Calculated properties

We ran rev-vdW-DF2 on BClBrI [P21/m] and found that its V/N is 32 Å3/atom.
We ran r2SCAN on Pb5MgSe3Te3 [P3m1] and found that its V/N is 31 Å3/atom.
When Zn₃Nb₄ [P6/mmm] is calculated with PET-OMAD-S (machine-learned potential), the V/N is 16 Å3/atom.
We ran SevenNet-l3i5 (machine-learned potential) on ZnAg₃YLa [Cm] (+1% isotropic strain within the (100) plane) and found that its V/N is 23 Å3/atom.
When Bi₂OS₂ [P4/nmm] (-1.5% isotropic strain within the (001) plane) is calculated with rev-vdW-DF2, the V/N is 22 Å3/atom.
We ran PET-OMat-S (machine-learned potential) on RhScBaO₆ [P3̄1c] (-3% isotropic strain within the (0001) plane) and found that its V/N is 16 Å3/atom.
When RhCdTe [F4̄3m] is calculated with SevenNet-l3i5 (machine-learned potential), the V/N is 22 Å3/atom.
We ran HISS on MoZr₃C₄ [I4/mmm] and found that its V/N is 12 Å3/atom.